Calculated properties

1. InGa<sub>3</sub>Sb<sub>2</sub>As<sub>2</sub> (space group #160), P = 8 GPa: PET-OMAD-S (machine-learned potential) bulk modulus 89 GPa
2. Ta2Co9Ni (space group P4/mmm): EAM (force field) shear modulus (Hill average) 75.96 GPa, Young's modulus (Hill average) 202.4 GPa, elastic constant C11 265.4 GPa, elastic constant C12 174.9 GPa, elastic constant C13 169.6 GPa, elastic constant C33 251.6 GPa